First-principles data

PBEsol gives Se substituting for Ge in thortveitite-type Sc2Ge2O7 in C2/m (1 in 8) a substitution energy of 4.1 eV.